silicon–lead neutral-atom pair in isolation, lowest-energy electronic solution found, head-on encounter, energy as ECM by scalar-relativistic r²SCAN (remark: not checked against measurements; lacks spin-orbit coupling, which matters here) -> distance of closest approach r0 at E = 1 eV 1.890 Å, distance of closest approach r0 at E = 3 eV 1.787 Å, distance of closest approach r0 at E = 10 eV 1.591 Å, distance of closest approach r0 at E = 30 eV 1.353 Å, distance of closest approach r0 at E = 100 eV 1.072 Å
hydrogen–rhodium neutral-atom pair in isolation, lowest-energy electronic solution found, head-on encounter, energy as ECM by scalar-relativistic PBE0 (remark: not checked against measurements) -> distance of closest approach r0 at E = 1000 eV 0.1904 Å, distance of closest approach r0 at E = 3000 eV 0.1021 Å
rhenium–lead neutral-atom pair in isolation, lowest-energy electronic solution found, head-on encounter, energy as ECM by scalar-relativistic CCSD(T) (remark: not checked against measurements) -> distance of closest approach r0 at E = 300 eV 1.041 Å
chlorine–thallium neutral-atom pair in isolation, lowest-energy electronic solution found, head-on encounter, energy as ECM by scalar-relativistic Hartree-Fock (remark: not checked against measurements) -> distance of closest approach r0 at E = 300 eV 0.861 Å, distance of closest approach r0 at E = 1000 eV 0.621 Å, distance of closest approach r0 at E = 3000 eV 0.4336 Å
oxygen–yttrium neutral-atom pair in isolation, lowest-energy electronic solution found, head-on encounter, energy as ECM by scalar-relativistic CCSD(T) (remark: not checked against measurements) -> distance of closest approach r0 at E = 1000 eV 0.4304 Å
vanadium–silver neutral-atom pair in isolation, lowest-energy electronic solution found, head-on encounter, energy as ECM by scalar-relativistic r²SCAN (remark: not checked against measurements; r2SCAN's free V atom has a configuration that isn't the lowest in CCSD(T)) -> distance of closest approach r0 at E = 1 eV 1.925 Å, distance of closest approach r0 at E = 3 eV 1.795 Å, distance of closest approach r0 at E = 10 eV 1.568 Å, distance of closest approach r0 at E = 30 eV 1.325 Å, distance of closest approach r0 at E = 100 eV 1.049 Å, distance of closest approach r0 at E = 300 eV 0.816 Å
antimony–iridium neutral-atom pair in isolation, lowest-energy electronic solution found, head-on encounter, energy as ECM by scalar-relativistic MP2 (remark: not checked against measurements; lacks spin-orbit coupling, which matters here) -> distance of closest approach r0 at E = 1 eV 1.853 Å, distance of closest approach r0 at E = 3 eV 1.802 Å, distance of closest approach r0 at E = 10 eV 1.681 Å, distance of closest approach r0 at E = 30 eV 1.507 Å, distance of closest approach r0 at E = 100 eV 1.259 Å, distance of closest approach r0 at E = 300 eV 1.010 Å
an isolated pair of neutral Mg and Cr atoms, lowest electronic state found, head-on collision, by centre-of-mass energy by scalar-relativistic PBE0 (remark: not checked against measurements) -> distance of closest approach r0 at E = 1000 eV 0.4222 Å, distance of closest approach r0 at E = 3000 eV 0.2726 Å
argon–vanadium neutral-atom pair in isolation, lowest-energy electronic solution found, head-on encounter, energy as ECM by scalar-relativistic MP2 (remark: not checked against measurements) -> distance of closest approach r0 at E = 1000 eV 0.4759 Å, distance of closest approach r0 at E = 3000 eV 0.3141 Å
an isolated pair of neutral H and O atoms, lowest electronic state found, head-on collision, by centre-of-mass energy by scalar-relativistic r²SCAN (remark: not checked against measurements) -> distance of closest approach r0 at E = 1000 eV 0.0765 Å
rubidium–lead neutral-atom pair in isolation, lowest-energy electronic solution found, head-on encounter, energy as ECM by scalar-relativistic PBE0 (remark: not checked against measurements; lacks spin-orbit coupling, which matters here) -> distance of closest approach r0 at E = 1 eV 2.461 Å, distance of closest approach r0 at E = 3 eV 2.248 Å, distance of closest approach r0 at E = 10 eV 1.910 Å, distance of closest approach r0 at E = 30 eV 1.591 Å, distance of closest approach r0 at E = 100 eV 1.255 Å
iron–thallium neutral-atom pair in isolation, lowest-energy electronic solution found, head-on encounter, energy as ECM by scalar-relativistic PBE0 (remark: not checked against measurements) -> distance of closest approach r0 at E = 300 eV 0.888 Å, distance of closest approach r0 at E = 1000 eV 0.658 Å, distance of closest approach r0 at E = 3000 eV 0.4792 Å
lanthanum–bismuth neutral-atom pair in isolation, lowest-energy electronic solution found, head-on encounter, energy as ECM by scalar-relativistic ωB97M-V (remark: not checked against measurements; lacks spin-orbit coupling, which matters here) -> distance of closest approach r0 at E = 1 eV 2.258 Å, distance of closest approach r0 at E = 3 eV 2.159 Å, distance of closest approach r0 at E = 10 eV 1.955 Å, distance of closest approach r0 at E = 30 eV 1.690 Å, distance of closest approach r0 at E = 100 eV 1.354 Å
an isolated pair of neutral Kr and Hg atoms, lowest electronic state found, head-on collision, by centre-of-mass energy by scalar-relativistic Hartree-Fock (remark: not checked against measurements) -> distance of closest approach r0 at E = 1000 eV 0.714 Å, distance of closest approach r0 at E = 3000 eV 0.520 Å
an isolated pair of neutral Si and Sc atoms, lowest electronic state found, head-on collision, by centre-of-mass energy by scalar-relativistic ωB97M-V (remark: not checked against measurements) -> distance of closest approach r0 at E = 1 eV 1.804 Å, distance of closest approach r0 at E = 3 eV 1.673 Å, distance of closest approach r0 at E = 10 eV 1.443 Å, distance of closest approach r0 at E = 30 eV 1.200 Å, distance of closest approach r0 at E = 100 eV 0.938 Å, distance of closest approach r0 at E = 300 eV 0.668 Å
indium–tantalum neutral-atom pair in isolation, lowest-energy electronic solution found, head-on encounter, energy as ECM by scalar-relativistic Hartree-Fock (remark: not checked against measurements) -> distance of closest approach r0 at E = 300 eV 0.978 Å, distance of closest approach r0 at E = 1000 eV 0.735 Å, distance of closest approach r0 at E = 3000 eV 0.541 Å